Computed values

Crystal; Space group; Case; Method; Result
Y₂CrN; C2/m, no. 12; -; PBEsol; "electronic DOS in a window of about ±0.4 eV centered on the Fermi energy 0.795 states/eV per atom; DOS spin polarization near EF -3.50 %; maximum zone-centre vibrational frequency of the computational cell 411.1 cm-1; largest local spin magnetic moment μ_spin 3.549 μB"
LiAgO; Cmmm, no. 65; -; PBEsol; "electronic DOS in a window of about ±0.4 eV centered on the Fermi energy 0.104 states/eV per atom; Hill-averaged shear modulus GH 39.13 GPa; aggregate Young's modulus Y (VRH) 102.2 GPa; maximum zone-centre vibrational frequency of the computational cell 623.7 cm-1; Poisson's ratio from the Hill-averaged bulk and shear moduli 0.306; speed of sound (longitudinal, polycrystalline) 4.797 km/s"
Al₃SnCu₂; Fmm2, no. 42; -; r2SCAN; "electronic DOS in a window of about ±0.4 eV centered on the Fermi energy 0.260 states/eV per atom; maximum zone-centre vibrational frequency of the computational cell 284.4 cm-1; enthalpy of mixing ΔH_mix from the I4/mcm end members Al₂Cu and Sn₂Cu 50.67 meV per atom"
Ti₄Ta₄SiGe₃; Amm2, no. 38; (100) plane strained biaxially by -1.2%; HSE03; "electronic DOS in a window of about ±0.4 eV centered on the Fermi energy 0.464 states/eV per atom; strain energy 6.127 meV per atom; mean biaxial stress (tension positive) -5.034 GPa"
Ti₃Zn₂Cd; Cmmm, no. 65; -; PBEsol; "electronic DOS in a window of about ±0.4 eV centered on the Fermi energy 1.024 states/eV per atom; DOS spin polarization near EF -7.24 %; largest local spin magnetic moment μ_spin 0.401 μB"
delta-titanium nitride; -; -; HSE06; "electronic DOS in a window of about ±0.4 eV centered on the Fermi energy 0.322 states/eV per atom; maximum zone-centre vibrational frequency of the computational cell 577.0 cm-1"
Fe₆Al₃VSi₂; Cmmm, no. 65; uniaxially strained by +1.6% along [001], zero transverse strain; SCAN+rVV10; electronic DOS in a window of about ±0.4 eV centered on the Fermi energy 0.684 states/eV per atom
Ni₉In₂Sb; P3̄m1, no. 164; -; PBEsol; "electronic DOS in a window of about ±0.4 eV centered on the Fermi energy 1.062 states/eV per atom; DOS spin polarization near EF -4.36 %; Hill-averaged shear modulus GH 77.31 GPa; aggregate Young's modulus Y (VRH) 203.6 GPa; maximum zone-centre vibrational frequency of the computational cell 266.9 cm-1; largest local spin magnetic moment μ_spin 0.042 μB"
CrNb2CN2; Immm; -; rev-vdW-DF2; "electronic DOS in a window of about ±0.4 eV centered on the Fermi energy 0.482 states/eV per atom; largest local spin magnetic moment μ_spin 2.243 μB"
Pt₂In; P1̄, no. 2; -; HSEsol; electronic DOS in a window of about ±0.4 eV centered on the Fermi energy 0.278 states/eV per atom
Ca4N4SeS; C2; -; PBEsol; "electronic DOS in a window of about ±0.4 eV centered on the Fermi energy 0.539 states/eV per atom; Hill-averaged shear modulus GH 26.03 GPa; aggregate Young's modulus Y (VRH) 67.20 GPa; maximum zone-centre vibrational frequency of the computational cell 1570 cm-1; enthalpy of mixing ΔH_mix from the C2/c end members Ca₂N₂S and Ca₂N₂Se 2.666 meV per atom; Poisson's ratio from the Hill-averaged bulk and shear moduli 0.291"
Hf₃ZrTi₂N₆; P6̄m2, no. 187; -; PBEsol; "electronic DOS in a window of about ±0.4 eV centered on the Fermi energy 0.284 states/eV per atom; Hill-averaged shear modulus GH 155.7 GPa; aggregate Young's modulus Y (VRH) 392.9 GPa; stiffness matrix element C11 529.5 GPa; stiffness matrix element C12 154.9 GPa; stiffness matrix element C13 131.2 GPa"